DFT results

- Zr6NiBi2 (P-62m): r²SCAN (remark: metallic, and in good metals electrons carry most of the heat) B/G ratio 1.86, speed of longitudinal sound waves 4.76 km/s, transverse speed of sound 2.66 km/s, mean acoustic wave velocity 2.96 km/s, Debye temp. 314 K, minimal lattice thermal conductivity (k_min) 0.71 W/m·K
- LaZrSe3 (Cmcm): r2SCAN+rVV10 (remark: metallic, and in good metals electrons carry most of the heat) B/G ratio 2.10, speed of longitudinal sound waves 4.60 km/s, transverse speed of sound 2.48 km/s, mean acoustic wave velocity 2.77 km/s, Debye temp. 282 K, minimal lattice thermal conductivity (k_min) 0.62 W/m·K
- Ti4Ni2In5 (P2/m): r²SCAN (remark: metallic, and in good metals electrons carry most of the heat) B/G ratio 1.65, speed of longitudinal sound waves 5.02 km/s, transverse speed of sound 2.91 km/s, mean acoustic wave velocity 3.22 km/s, Debye temp. 366 K, minimal lattice thermal conductivity (k_min) 0.88 W/m·K
- B2 PuRu: r²SCAN (remark: metallic, and in good metals electrons carry most of the heat) B/G ratio 5.86, speed of longitudinal sound waves 3.25 km/s, transverse speed of sound 1.21 km/s, mean acoustic wave velocity 1.38 km/s, Debye temp. 152 K, minimal lattice thermal conductivity (k_min) 0.43 W/m·K
- BaYAgTe2Se (C2/m): r2SCAN+rVV10 B/G ratio 1.77, speed of longitudinal sound waves 3.48 km/s, transverse speed of sound 1.97 km/s, mean acoustic wave velocity 2.19 km/s, Debye temp. 209 K, minimal lattice thermal conductivity (k_min) 0.42 W/m·K
- Sr2CuZnO2Se2 (P3m1): r²SCAN B/G ratio 2.26, speed of longitudinal sound waves 4.43 km/s, transverse speed of sound 2.34 km/s, mean acoustic wave velocity 2.61 km/s, Debye temp. 286 K, minimal lattice thermal conductivity (k_min) 0.68 W/m·K
- Sc4Pt2In5 (P2/m): r²SCAN (remark: metallic, and in good metals electrons carry most of the heat) B/G ratio 1.91, speed of longitudinal sound waves 4.13 km/s, transverse speed of sound 2.29 km/s, mean acoustic wave velocity 2.55 km/s, Debye temp. 274 K, minimal lattice thermal conductivity (k_min) 0.63 W/m·K
- CaAu2Al5 (Immm): r²SCAN (remark: metallic, and in good metals electrons carry most of the heat) B/G ratio 1.91, speed of longitudinal sound waves 5.03 km/s, transverse speed of sound 2.79 km/s, mean acoustic wave velocity 3.11 km/s, Debye temp. 348 K, minimal lattice thermal conductivity (k_min) 0.83 W/m·K
- ScHf2NiIr2Al3 (Amm2): r²SCAN (remark: metallic, and in good metals electrons carry most of the heat) B/G ratio 2.81, speed of longitudinal sound waves 4.77 km/s, transverse speed of sound 2.34 km/s, mean acoustic wave velocity 2.63 km/s, Debye temp. 308 K, minimal lattice thermal conductivity (k_min) 0.81 W/m·K
- Ta4W3Cr (P4/mmm): r²SCAN (remark: metallic, and in good metals electrons carry most of the heat) B/G ratio 2.99, speed of longitudinal sound waves 4.48 km/s, transverse speed of sound 2.16 km/s, mean acoustic wave velocity 2.42 km/s, Debye temp. 284 K, minimal lattice thermal conductivity (k_min) 0.76 W/m·K
- Ca8Fe5W3O24 (P-1): r2SCAN+U (remark: metallic, and in good metals electrons carry most of the heat) B/G ratio 1.95, speed of longitudinal sound waves 7.08 km/s, transverse speed of sound 3.91 km/s, mean acoustic wave velocity 4.35 km/s, Debye temp. 573 K, minimal lattice thermal conductivity (k_min) 1.6 W/m·K
- Ca2Zn5Ga (Cmcm): r²SCAN (remark: metallic, and in good metals electrons carry most of the heat) B/G ratio 1.95, speed of longitudinal sound waves 4.41 km/s, transverse speed of sound 2.43 km/s, mean acoustic wave velocity 2.71 km/s, Debye temp. 300 K, minimal lattice thermal conductivity (k_min) 0.71 W/m·K
- Ge2AsTe6 (C2/c): r2SCAN+rVV10 (remark: metallic, and in good metals electrons carry most of the heat) B/G ratio 2.58, speed of longitudinal sound waves 2.92 km/s, transverse speed of sound 1.48 km/s, mean acoustic wave velocity 1.65 km/s, Debye temp. 161 K, minimal lattice thermal conductivity (k_min) 0.35 W/m·K
- YbNiH3 (Pm-3m): r²SCAN (remark: metallic, and in good metals electrons carry most of the heat) B/G ratio 1.93, speed of longitudinal sound waves 4.59 km/s, transverse speed of sound 2.54 km/s, mean acoustic wave velocity 2.83 km/s, Debye temp. 413 K, minimal lattice thermal conductivity (k_min) 1.3 W/m·K
- BaMgAgAl2 (Imm2): r²SCAN (remark: metallic, and in good metals electrons carry most of the heat) B/G ratio 1.78, speed of longitudinal sound waves 4.43 km/s, transverse speed of sound 2.51 km/s, mean acoustic wave velocity 2.79 km/s, Debye temp. 284 K, minimal lattice thermal conductivity (k_min) 0.61 W/m·K
- CuIrF6 (P-1): r²SCAN B/G ratio 1.73, speed of longitudinal sound waves 3.38 km/s, transverse speed of sound 1.93 km/s, mean acoustic wave velocity 2.15 km/s, Debye temp. 278 K, minimal lattice thermal conductivity (k_min) 0.76 W/m·K